Compound, Space group, Functional, Result
lithium vanadium oxide LiVO2, C2/m, HSE, highest V on-site moment magnitude within atom-centered spheres 1.50 Bohr magnetons
PuCoBC, P4/nmm, r²SCAN, density of states at the Fermi energy including spin-orbit interaction 0.62 per eV per atom